Na3Sn2F6Cl (R-3c), Bi substituting for Sn, 1 in 4 | TM (remark: doubtful: the k-mesh, or the interpolation on it, may be too coarse) | cell spin magnetic moment 0.500 μ_B | maximum site-projected spin moment 0.144 μ_B
BaPd2P2 (No. 67), Pt_Pd defect (4-fold site), substituted fraction x = 1/12 | DFT (PBEsol) | unit cell dimension a 6.148 Å | lattice constant b 6.171 Å | c 9.838 Å | ⟨d_NN⟩ (dopant site, 4-fold coordination) 2.461 Å | ΔV/V (per-atom volumes) 0.156 %
Rh2WO6(001) (No. 136), film 9.0 angstroms in thickness | BLYP | electron work function 4.1 eV
Sc5SiTe5 (No. 2), P_Te defect (site 3 of 3), substituted fraction x = 1/15 | DFT (PBEsol) | electronic density of states near the Fermi level (within about 0.4 eV) 0.257 states/eV per atom
La2RhAl4Ge2 (No. 12) | r²SCAN+SOC | electronic density of states near the Fermi level (within about 0.4 eV) 0.401 states/eV per atom
TiHf2NbO8(100) (No. 65), film 10.1 angstroms in thickness | hybrid DFT (HSE06) | magnetization M 0.1 μB per atom
Hf5SSe8Te (Cm) | r²SCAN+D3(BJ) (remark: doubtful) | effective mass of electrons 0.50 m0
Pt2Sn3(10-11) (No. 167), film 5.6 angstroms in thickness | r²SCAN+SOC | electron work function 4.6 eV